Calculated properties

At the PBEsol ΔSCF on r2SCAN geometries level, the Cd$_{\mathrm{Ga}}$-Be$_{\mathrm{i}}$ associate in hexagonal GaN (charge +1, atom: Cd with 4 N at 2.17 to 2.30 Å, part of the defect) (remark: such values missed their lab check, which had only other elements) shows a Cd 3d core-level binding energy shift relative to substitutional Cd on the Ga site in charge state -1 of 1.02 eV.

At the HSE06 ΔSCF on r2SCAN geometries level, the Cd$_{\mathrm{Ga}}$-V$_{\mathrm{P}}$ associate in zincblende GaP [F$\bar{4}$3m] (charge -2, atom: Cd with 3 P at 2.59 to 2.74 Å and 3 Ga at 2.74 to 3.19 Å, part of the defect) (remark: such values missed their lab check, which had only other elements; one k-point can split like atoms by about 0.3 eV) shows a Cd 3d core-level binding energy shift relative to substitutional Cd on the Ga site in charge state -1 of -0.07 eV.

At the r2SCAN ΔSCF level, Ge on Cd's site in zinc-blende CdTe [F-43m] (charge +2, atom: Cd with 4 Te at 2.81 to 2.98 Å, 4.7 Å from the defect) (remark: such values missed their lab check, which had only other elements) shows a ΔE$_{B}$(Cd 3d) relative to the perfect crystal of 0.57 eV, a Cd 3d initial-state CLS vs. defect-free bulk of 0.58 eV and a final-state contribution to the Cd 3d core-level shift relative to the perfect crystal of -0.01 eV.